According to r2SCAN+rVV10, the band of the scissor of NH2 bonded to Si (7 modes per cell) at the reacting site before the step N-H* + HfCl4 → N-HfCl3* + HCl on SiO₂(101) (α-cristobalite, 4.9 NH₂/nm²) (1.6 nm² surface cell) (remark: such values missed their lab check in r2SCAN+rVV10; one of several forms of this termination) has a harmonic wavenumber for polarization perpendicular to the surface of 1583 1/cm and a band position (harmonic, electric vector parallel to the surface) of 1577 1/cm.